DFT results

## cyclo[CCCH2CH2CHCHCH2CH2] adsorbed on Ru(0001)
rev-vdW-DF2 results
shortest C–Ru bond length between adsorbate and surface: 2.02 angstrom
shortest H–Ru bond length between adsorbate and surface: 1.90 angstrom
longest C-C bond length in the adsorbate: 1.55 angstrom
r_max(C–H), adsorbate-internal bonds: 1.17 angstrom